DFT results

* CsRbGe₂F₆ [Pm]: PBEsol static dielectric constant κ 6.3
* Zn₂SiO₄-II, at 3 GPa: r2SCAN+D3(BJ)-ATM static dielectric constant κ 9.4; vs measured: Zn2SiO4 (willemite, R-3) at ambient pressure: static permittivity 6.6 (ceramic, millimetre-wave frequency)
* Ca₂HfSnO₆ [C2/m]: PBEsol static dielectric constant κ 40.3
* Sr₄OSe₃ [R3̄m]: PBEsol (remark: doubtful: differences from other cells or methods may come from unequal k-meshes, smearings or other settings) static dielectric constant κ 24.8
* NaMgBN₂ [I4̄m2], -0.75% uniaxial strain along [001]: PBEsol static dielectric constant κ 6.0
* RbK2TlBr4 [P2/m], +2.4% biaxial strain in the (001) plane: r²SCAN static dielectric constant κ 8.1
* Sr₂AlO₃H [I4mm], +3% biaxial strain in the (110) plane: r²SCAN static dielectric constant κ 12.5
* CuZn₂AlTe₄ [I4̄2m]: r²SCAN static dielectric constant κ 10.4